Calculated properties

TaAg$_2$Cu$_3$ [P4mm, tetragonal] | hybrid DFT (HSE06) | density of states within about 0.2 eV of the Fermi level: 0.439 states/eV per atom
Pd8Al [I4/mmm] | optPBE-vdW | density of states within about 0.2 eV of the Fermi level: 1.137 states/eV per atom
YPd$_2$Al$_3$ [P6/mmm, hexagonal], (10$\bar{1}$0) biaxial strain, ε = +1.5% | hybrid DFT (HSE06) | density of states within about 0.2 eV of the Fermi level: 0.362 states/eV per atom | energy relative to the unstrained cell: 5.770 meV/atom | mean in-plane stress, positive in tension: 3.470 GPa
NbPd$_5$Zn [P4/mmm, tetragonal] | LDA (VWN) | density of states within about 0.2 eV of the Fermi level: 0.204 states/eV per atom
CuSn3O4 [Amm2] | hybrid DFT (HSE06) | density of states within about 0.2 eV of the Fermi level: 0.172 states/eV per atom
MoAu3 [Pmmn] | AM05 | density of states within about 0.2 eV of the Fermi level: 1.035 states/eV per atom | spin polarisation near the Fermi level: 46.00 % | largest spin moment on one atom: 0.687 μB
CdCuAg$_4$ [C2/m, monoclinic] | DFT (PBEsol) | density of states within about 0.2 eV of the Fermi level: 0.270 states/eV per atom
Pt$_3$PdSi$_2$ [C222, orthorhombic] | OFR2 | density of states within about 0.2 eV of the Fermi level: 0.297 states/eV per atom
HfAl$_2$ [P6/mmm, hexagonal], in the YAl$_2$ lattice | TM | density of states within about 0.2 eV of the Fermi level: 0.451 states/eV per atom | mean Fermi velocity: 6.504 10⁵ m/s
CaZr2Ru2 [I4/mmm] | r²SCAN-L | density of states within about 0.2 eV of the Fermi level: 0.630 states/eV per atom
PdTe5 [P2/m], +3.6% shear strain between [100] and [010] | DFT (r2SCAN) | density of states within about 0.2 eV of the Fermi level: 0.364 states/eV per atom | energy relative to the unstrained cell: 2.501 meV/atom | shear stress: 0.816 GPa
PdCuGa$_2$ [P4/mmm, tetragonal] | hybrid DFT (HSE06) | density of states within about 0.2 eV of the Fermi level: 0.172 states/eV per atom | mean Fermi velocity: 13.54 10⁵ m/s | shear modulus (Hill average): 21.21 GPa | Young's modulus (Hill average): 60.20 GPa | elastic constant C11: 174.5 GPa | elastic constant C12: 74.00 GPa
LaTi$_2$MgC [P4/mmm, tetragonal] | DFT (r2SCAN) (remark: doubtful: the cells may be in different spin or electronic states, so their differences needn't come from the stated change) | density of states within about 0.2 eV of the Fermi level: 1.090 states/eV per atom
ZrRuPtZn [Pmmm] | HISS | density of states within about 0.2 eV of the Fermi level: 0.126 states/eV per atom
NbWCN [Amm2, orthorhombic] | r²SCAN+SOC | density of states within about 0.2 eV of the Fermi level: 0.111 states/eV per atom
WCuIrRh [I$\bar{4}$m2, tetragonal] | hybrid DFT (HSE06) | density of states within about 0.2 eV of the Fermi level: 0.332 states/eV per atom | mean Fermi velocity: 7.216 10⁵ m/s
NiPtAl2 [P4/mmm] | DFT-LDA | density of states within about 0.2 eV of the Fermi level: 0.416 states/eV per atom | mean Fermi velocity: 6.604 10⁵ m/s
LaPtAl$_4$Ge$_2$ [R$\bar{3}$m, rhombohedral], in the LaNiAl$_4$Ge$_2$ lattice | DFT (PBEsol) | density of states within about 0.2 eV of the Fermi level: 0.243 states/eV per atom
NdCoSi$_3$ [I4mm, tetragonal] | DFT (r2SCAN) | density of states within about 0.2 eV of the Fermi level: 0.991 states/eV per atom | spin polarisation near the Fermi level: 70.10 % | largest spin moment on one atom: 3.172 μB
Si7C [Amm2], -1% biaxial strain in the (010) plane | DFT-LDA | density of states within about 0.2 eV of the Fermi level: 0.121 states/eV per atom
ordered InP$_{0.25}$Sb$_{0.75}$ [P3m1, trigonal] | hybrid DFT (HSE06) | density of states within about 0.2 eV of the Fermi level: 0.025 states/eV per atom | shear modulus (Hill average): 24.58 GPa | Young's modulus (Hill average): 62.99 GPa | elastic constant C11: 82.20 GPa | elastic constant C12: 33.67 GPa | elastic constant C13: 25.49 GPa
Ni$_2$Co$_3$ [I4/mmm, tetragonal] | DFT (PBEsol) | density of states within about 0.2 eV of the Fermi level: 1.251 states/eV per atom | spin polarisation near the Fermi level: -75.07 % | largest spin moment on one atom: 1.715 μB
RuCu$_2$ [I4/mmm, tetragonal] | DFT-LDA | density of states within about 0.2 eV of the Fermi level: 0.808 states/eV per atom | mean Fermi velocity: 4.221 10⁵ m/s
CoNi2Zn3 [P4/mmm] | DFT (PBEsol) | density of states within about 0.2 eV of the Fermi level: 0.496 states/eV per atom | shear modulus (Hill average): 55.94 GPa | Young's modulus (Hill average): 151.9 GPa | elastic constant C11: 195.5 GPa | elastic constant C12: 181.5 GPa | elastic constant C13: 156.7 GPa
LaAlGe [P6/mmm, hexagonal], in the LaGaGe lattice | MS2 | density of states within about 0.2 eV of the Fermi level: 0.274 states/eV per atom
Sc$_2$TaPt$_3$ [Immm, orthorhombic] | SOGGA11 | density of states within about 0.2 eV of the Fermi level: 0.490 states/eV per atom
Er$_2$BiN$_2$ [I4/mmm, tetragonal], in the Er$_2$BiO$_2$ lattice | DFT (r2SCAN) | density of states within about 0.2 eV of the Fermi level: 0.770 states/eV per atom | spin polarisation near the Fermi level: -19.56 % | largest spin moment on one atom: 2.989 μB
SrZn$_3$ [R$\bar{3}$m, rhombohedral] | DFT-LDA | density of states within about 0.2 eV of the Fermi level: 0.499 states/eV per atom | mean Fermi velocity: 6.591 10⁵ m/s
Co$_2$C [Pnnm, orthorhombic] | r²SCAN+rVV10 | density of states within about 0.2 eV of the Fermi level: 0.867 states/eV per atom
Mg$_6$AuZn [I4/mmm, tetragonal] | hybrid DFT (HSE06) | density of states within about 0.2 eV of the Fermi level: 0.275 states/eV per atom
MoAl$_2$Cu [Pmmm, orthorhombic], in the MoPt$_2$Cu lattice | hybrid DFT (HSE06) | density of states within about 0.2 eV of the Fermi level: 0.416 states/eV per atom | mean Fermi velocity: 5.831 10⁵ m/s
hexagonal Mn3Ge [P63/mmc], +2.4% biaxial strain in the (0001) plane, other dimensions held | r²SCAN+rVV10 | density of states within about 0.2 eV of the Fermi level: 0.757 states/eV per atom | spin polarisation near the Fermi level: -42.80 % | largest spin moment on one atom: 3.660 μB [expt.: unstrained Mn3Ge (hexagonal, P63/mmc): ordered moment = 2 μB (for Mn, neutron diffraction)]